Simulation summary

A surface Co atom (bonded to 9 Co, and to F of the adsorbate; level with the adsorbate-free surface's top heavy atom; one of 6 alike) beside reacted NF3 (split into N (on Co) and 3 × F (on Co)) on clean Co(0001) (surface coverage 1.19 nm⁻²) was studied in RPBE ΔSCF on r2SCAN+rVV10 geometries (remark: its lab check passed, but had no case like this; its calibration, in a metal, may not carry over; other products may be lower; about the mean of a spin-split line), where its Co 2p3/2 binding energy (referenced to the Fermi level, calibrated to one measured line) equals 778.13 eV.